Computed values

| compound | case | theory | remark | stable charge state with the Fermi level at the VBM of monoclinic ZrO2 [e] | stable charge state for a Fermi level at the conduction band bottom of monoclinic ZrO2 [e] |
|---|---|---|---|---|---|
| V_O near the interface of m-ZrO2 (001) over amorphous SiO2 | site bonded to 3 Zr atoms, 1.8 Å on the monoclinic ZrO2 side of interface 2 | r2SCAN meta-GGA | one site in one model; shallow levels aren't counted | 2 | 0.00 |